Computed values

At the PBEsol molecular dynamics level, one impact of a neutral 25 eV He atom on adsorbate-free W(100) (0 K slab, normal-incidence trajectory whose line lies 1.86 Å and 1.99 Å from two W atoms at the top) (remark: not checked against measurements; the slab relaxed to another structure in this functional; one trajectory, not a mean) shows a z$_{top}$ − z_He for the He that stays, relaxed, with z$_{top}$ the host's highest atom of -3.9 Å, a distance from the He that stays to the nearest W atom (after relaxing) of 4.24 Å and a number of slab bonds broken and not re-formed between the remaining atoms after relaxation of 0.00.